Computed values

At the r2SCAN level, the (101) surface of Pd₄Si (#125) (9.1-Å-thick slab) shows an E_surf of 1.54 J/m².

According to HSE06, NbRu₂RhAl₂ (#99) (remark: doubtful: it includes the strain energy of another functional's geometry) has a formation energy of -0.88 eV atom⁻¹.

At the MS-PBEl level, a neutral Ti vacancy (site 2 of 3) in ZrTi3Sb2P2 (P3m1) (32-atom cell, from the pure elements) (remark: doubtful: it includes the strain energy of another functional's geometry) shows an E_f of 3.01 eV.

According to optPBE-vdW, the (001) surface of Rb₂PdH₂ (#139) (12.7-Å-thick slab) has an ionization potential of 2.17 eV.

At the PBEsol+DMFT level, MnPt4Ni4 (I4/mmm) shows a long-time d-shell moment in the paramagnet (maximum over sites) of 3.655 Bohr magnetons and a largest instantaneous d-shell magnetic moment of 3.808 Bohr magnetons.

According to PBEsol+DMFT, Fe₅Co₂Ni₅ (#12) has a long-time d-shell moment in the paramagnet (maximum over sites) of 2.053 Bohr magnetons and a largest instantaneous d-shell magnetic moment of 2.487 Bohr magnetons.

According to PBEsol, the (001) surface of potassium tribromide (#2) (7.0-Å-thick slab) has an E_surf of 0.09 J/m².

At the LDA level, Ti₄CrN₄ (#87) shows a total magnetic moment per atom of 0.04 μB per atom.

According to TASK, Ge substituting for O (2-fold site) in palmierite-type Ba3Nb2O8 (R-3m) (1 in 32) has a total magnetization of the cell of 1.997 Bohr magnetons and a maximum site-projected spin moment of 0.694 Bohr magnetons.

At the r2SCAN+rVV10 level, the (101) surface of Zr₄CoAg (#124) (6.2-Å-thick slab) shows an E_surf of 1.88 J/m².

At the r2SCAN+SOC level, a neutral molybdenum antisite on the palladium site (next to 2 Mg, 2 Mo and 8 Pd) in MgMoPd₆ (#123) (relative to the pure elements, supercell of 32 atoms) (remark: doubtful: it includes the strain energy of another functional's geometry) shows an E_f of 0.91 eV.

According to r2SCAN+D3(BJ)-ATM, platinum-site zinc (site 2 of 3) in tetragonal Pt₃Al (#127) (1 out of 24) has a substitution energy E_sub of -0.43 eV.

According to PBEsol, Pt substituting for Ga in chalcopyrite CuGaS2 (I-42d) (1 in 8) has a substitution energy E_sub of 2.35 eV.

According to r2SCAN, a neutral Ba interstitial in Ba2Mg4GaSn3 (P-4m2) (30-atom cell) has a maximum displacement of a host atom from its unrelaxed position of 3.070 angstrom.

At the SevenNet-l3i5+D3(BJ) (machine-learned potential) level, BaOsF6 (R-3m) shows a V/N of 15.3 Å³ per atom.

According to r2SCAN, the (001) surface of PdAgO₂ (#10) (19.6-Å-thick slab) has an E_surf of 1.05 J/m².

According to SevenNet-l3i5 (machine-learned potential), BaMo₂F₈ (#71) (remark: not the ground state; without LO-TO splitting) has a maximum zone-center phonon frequency (no LO-TO splitting) of 521 cm⁻¹.

According to r2SCAN, PtPdTe₂Se₂ (#7) has a lattice constant a of 6.495 angstrom, a cell length b of 6.418 angstrom and a c-axis length of 6.410 angstrom.

At the HSE06 level, Zn2Ga3AlIn2 (C2/m) shows a density of states within about 0.4 eV of the Fermi energy of 0.308 states/eV per atom.

According to r2SCAN, magnesium-site aluminum (next to 12 Mg) in Mg₁₄CuBi (#187) (with 7.14% aluminum) has a density of states within about 0.4 eV of the Fermi energy of 0.368 states/eV per atom.

At the HSEsol level, arsenic-site sulfur (site 6 of 6) in AlBAs₂ (#1) (1 out of 24) shows a calculated largest energy gap near the Fermi level of 0.583 eV, a calculated gap between the highest occupied and lowest unoccupied levels of 0.552 eV, a total magnetization of the cell of 1 Bohr magnetons and a maximum site-projected spin moment of 0.292 Bohr magnetons.

At the r2SCAN level, the (110) surface of Ta4Ir5Zn (P4/mmm) (8.1 Å film) shows an electron work function of 4.59 eV.

At the GW (G0W0@HSE06) level, nitrogen-site phosphorus (next to 2 Ge and 2 Si) in SnGe₂Si₃N₈ (#44) (1 out of 16) shows a calculated largest energy gap near the Fermi level of 2.053 eV and a calculated gap between the highest occupied and lowest unoccupied levels of 2.053 eV.

According to OFR2, a neutral palladium interstitial in LaPd₈Cu₄ (#12) (cell size N_atoms = 26) has a density of states within about 0.4 eV of the Fermi energy of 0.697 states/eV per atom.

According to r2SCAN+rVV10, Ti substituting for V (15-fold site) in V5Si3 (P63/mcm) (1 in 20) (remark: doubtful: it includes the strain energy of another functional's geometry) has a substitution energy E_sub of -0.57 eV.

According to MACE-MPA-0+D3(BJ) (machine-learned potential), Si substituting for P (site 2 of 3) in Ga7NP3As3 (Cm) (1 in 9) (remark: doubtful: the cells may differ in a second way, such as a distortion that only some of them made, so their differences needn't come from the stated change) has a substitution energy E_sub of 0.95 eV.

According to PBEsol, Y₂CuGa (#123) has a density of states within about 0.4 eV of the Fermi energy of 0.722 states/eV per atom.

At the HSE06 level, nitrogen-site carbon (site 6 of 6) in BaWN₃ (#1) (with 8.33% carbon) shows a calculated largest energy gap near the Fermi level of 0.618 eV, a calculated gap between the highest occupied and lowest unoccupied levels of 0.618 eV, a total magnetization of the cell of 1 Bohr magnetons and a maximum site-projected spin moment of 0.133 Bohr magnetons.

At the MACE-MPA-0 (machine-learned potential) level, the (010) surface of double perovskite Ca₂AlNbO₆ (10.8-Å-thick slab) shows an E_surf of 1.21 J/m².

At the SG4 level, the (0001) surface of Sc2Ni6Si (P-3m1) (10.6 Å film) (remark: doubtful: it includes the strain energy of another functional's geometry) shows an E_surf of 1.85 J/m².

At the HISS level, BeZn₃SeTe₃ (#8) shows a K0 of 57 GPa.

At the r2SCAN level, the (11-20) surface of GaAlPAs (P3m1) (3.9 Å film) shows a calculated Eg (direct) of 2.399 eV.